| compound | space group | system | theory | remark | result |
|---|---|---|---|---|---|
| beta1-Ni3Si | - | manganese replacing silicon, 1/8 substitution | HSE06 | doubtful | energy of substitution -0.28 eV |
| cubic Rb2VMnF6 (rubidium vanadium manganese fluoride) | Fm-3m, no. 225 | neutral rubidium vacancy, periodic cell with 30 atoms | LDA+U | - | net magnetic moment of the simulation cell (spin only) 7 Bohr magnetons; largest local magnetic moment (spin contribution) 4.549 Bohr magnetons |
| monoclinic KRuO3 (potassium ruthenium oxide) | P2_1/c, no. 14 | - | HSE06 | - | atomic volume 20.2 A^3/atom |
| cubic intermetallic ScTaCr4 | F-43m, no. 216 | - | HSE06 | - | Poisson's ratio (Voigt–Reuss–Hill average) 0.346 |
| tetragonal Nb3Si2 (niobium silicide) | P4/mbm, no. 127 | (1 0 0) slab, d_slab = 16.8 Å | HSE06 | - | calculated band gap 0.00 eV |
| Sr4RhAg | - | (010) film, about 14 Å thick (on the ordered crystal's own axes), with Ca for the outermost Sr | r2SCAN | - | electronic DOS in a window of about ±0.2 eV centered on the Fermi energy 0.629 states/eV per atom |
| trigonal intermetallic Ta2Ti2Cu3 | P3m1, no. 156 | - | PBEsol | - | polycrystalline longitudinal sound velocity 5.037 km s⁻¹; transverse acoustic velocity v_T in polycrystalline form 2.623 km s⁻¹; Debye temperature derived from elastic moduli 359.2 K |
| Ir2Ni | Immm | - | MACE-MPA-0 (machine-learned potential) | - | atomic volume 13.4 A^3/atom |
| tetragonal intermetallic V2CoAl | I4/mmm, no. 139 | neutral vanadium-on-aluminum antisite, 32-atom supercell, referenced to the pure elements | PBEsol | - | energy of formation 0.98 eV |
| trigonal ScPdGe (scandium palladium germanide) | P31m, no. 157 | lead replacing germanium (next to 6 Pd and 3 Sc), 1/9 substitution | PBEsol+DMFT | - | largest paramagnetic-state d-shell local moment at long times 0.025 Bohr magnetons; largest unscreened (instantaneous) d-shell local moment 0.765 Bohr magnetons |
| tetragonal CeNiSb2 (cerium nickel antimonide) | P4/nmm, no. 129 | - | r2SCAN | - | electronic DOS in a window of about ±0.4 eV centered on the Fermi energy 1.783 states/eV per atom |
| ramsdellite TiO2 | Pnma | W substituting for Ti, 1 in 8 | PBEsol+SOC | doubtful: the moment doesn't fit the electron count, so bands are partly filled on this k-mesh | net magnetic moment of the simulation cell (spin only) 1.727 Bohr magnetons; largest local magnetic moment (spin contribution) 0.687 Bohr magnetons; maximum absolute local orbital moment 0.169 Bohr magnetons |
| monoclinic SrSnS2 (strontium tin sulfide) | P2_1/m, no. 11 | - | PET-OMat-S (machine-learned potential) | - | ΔH_f -1.28 eV per atom |
| Rb8Na4Bi3As | Imm2 | - | HSEsol | - | calculated band gap 0.35 eV |
| tetragonal NiSe2 (nickel selenide) | I4_1/amd, no. 141 | - | PBEsol+DMFT | - | largest paramagnetic-state d-shell local moment at long times 0.057 Bohr magnetons; largest unscreened (instantaneous) d-shell local moment 1.095 Bohr magnetons; QP mass enhancement 1.104 |
| ZrV2SnSe8 | P2/m | - | PBEsol+DMFT | - | largest paramagnetic-state d-shell local moment at long times 1.443 Bohr magnetons; largest unscreened (instantaneous) d-shell local moment 2.168 Bohr magnetons |
| MgHfNi2Bi2 | Fdd2 | neutral Hf interstitial, 24-atom cell | r2SCAN | - | largest displacement magnitude among host-lattice atoms 0.239 Å |
| TiVO3 | P21/m | (010) surface, 10.1 Å film | r2SCAN | doubtful | electron work function 3.40 eV |
| monoclinic AuRbK3Br2Cl | Pm, no. 6 | - | r2SCAN | - | Voigt–Reuss–Hill shear modulus 7.93 GPa; aggregate Young's modulus Y (VRH) 20.29 GPa; enthalpy of mixing ΔH_mix from the P2/m end members Rb4AuBr2Cl and K4AuBr2Cl 1.990 meV/atom; Poisson's ratio (Voigt–Reuss–Hill average) 0.280; polycrystalline longitudinal sound velocity 2.765 km s⁻¹; transverse acoustic velocity v_T in polycrystalline form 1.528 km s⁻¹ |
| monoclinic intermetallic Pt2Pd2Ni5 | C2/m, no. 12 | (0 0 1) slab, d_slab = 11.0 Å | AM05 | doubtful: it includes the strain energy of another functional's geometry | specific surface energy 2.16 J/m2 |
| MgNi2In | P63/mmc | (10-10) surface, 11.1 Å film | r2SCAN | - | specific surface energy 1.78 J/m2 |
| La3NTeSe | P21/m | (110) surface, 7.6 Å film | HSE03 | - | electron work function 2.49 eV |
| triclinic In3Hg2Li3Se6S2 | P1, no. 1 | - | HLE16 | - | hole conductivity effective mass (directional harmonic mean) 0.741 m_e |
| monoclinic Mo3WSe7Te | Pm, no. 6 | neutral tungsten-on-molybdenum antisite (next to 6 Se), periodic cell with 24 atoms | B1WC | - | calculated maximum bandgap in the neighbourhood of the Fermi energy 1.599 eV; calculated occupied-unoccupied gap 1.599 eV |
| Sc2AgZn | P4/mmm | Hf substituting for Sc, 1 in 16 | PBEsol | - | electronic DOS in a window of about ±0.4 eV centered on the Fermi energy 0.902 states/eV per atom |
| orthorhombic intermetallic MnFe2Ga | Immm, no. 71 | (0 1 0) slab, d_slab = 10.0 Å | HSE06 | doubtful: it includes the strain energy of another functional's geometry | specific surface energy 1.41 J/m2 |
| orthorhombic TaNbSi (tantalum niobium silicide) | Fmmm, no. 69 | - | r2SCAN | - | unit-cell parameter a 5.077 Å; b lattice parameter 8.733 Å; lattice parameter c 8.744 Å |
| tetragonal intermetallic La2Y2AlGa3 | P-4m2, no. 115 | - | HSE06 | - | electronic DOS in a window of about ±0.4 eV centered on the Fermi energy 0.331 states/eV per atom |
| tetragonal Li2SnF6 (lithium tin fluoride) | P4_2/mnm, no. 136 | (0 0 1) slab, d_slab = 9.2 Å | LDA | - | E_vac − E_VBM 8.80 eV |
| orthorhombic HfNbN2 (hafnium niobium nitride) | Pbcm, no. 57 | (0 1 0) slab, d_slab = 10.5 Å | r²SCAN+SOC | - | electronic DOS in a window of about ±0.2 eV centered on the Fermi energy 0.329 states/eV per atom |
| monoclinic MgBe2Te3 (magnesium beryllium telluride) | Cc, no. 9 | (0 1 0) slab, d_slab = 6.3 Å | HSE06 | - | EA 3.34 eV |
| monoclinic In8Ga2As3PSb6 | Pm, no. 6 | - | r2SCAN | - | crystallographic density D_x 5.478 g/cm³; average nearest-neighbour interatomic distance 2.657 Å; unit-cell parameter a 7.656 Å; b lattice parameter 4.459 Å; lattice parameter c 18.32 Å; β angle of the conventional unit cell 97.82 degrees |